[r2SCAN] Ca2MnVO6 (space group I4/mmm, tetragonal): largest spin moment on one atom = 3.480 μB